Calculated properties

- Ge at the coincidence interface of Ru(0001) with Al-terminated α-Al2O3(0001), most stable site, one solute atom per 0.76 nm², matched at 3:1 surface cells, rotated by 30°, Al2O3 strained by -1.6% and -1.6%: r²SCAN (remark: an idealized interface, with no sites tried inside the Al2O3) closest Ge-Ru separation at the solute atom 2.55 Å, closest Ge-O separation at the solute atom 2.58 Å, closest Ge-Al separation at the solute atom 2.66 Å, Ge solute Voronoi volume 13.8 Å^3
- Ge at the coincidence-site interface formed by Ru(0001) and low (α) quartz SiO2(0001) with O termination, solute at its lowest-energy site, one per 0.82 nm², with SiO2 strained -0.9% and -0.9% to fit a 13:4 surface-cell match at 13.9° rotation: r²SCAN (remark: an idealized interface, with no sites tried inside the SiO2) closest Ge-Ru separation at the solute atom 2.53 Å, closest Ge-O separation at the solute atom 3.00 Å, net Bader charge of the Ge solute 0.22 e, Ge solute Voronoi volume 15.7 Å^3